Calculated properties

Within r2SCAN+rVV10, Bi₂InZr [#123] is found to have a shortest Bi–Bi distance of 3.06 Å, a minimum Zr–Bi interatomic distance of 3.21 Å and a minimum Zr–In interatomic distance of 3.26 Å.
Within r2SCAN+rVV10, antifluorite Cl₆K₂Re is found to have an electron effective mass of 1.70 m0.
Within DFT (r2SCAN), CoHfV [#74] is found to have a calculated band gap of 0.0 eV.
Br₈CaRb₆ [#148] was studied in r2SCAN+rVV10, where its mean atomic volume equals 37 A^3/atom.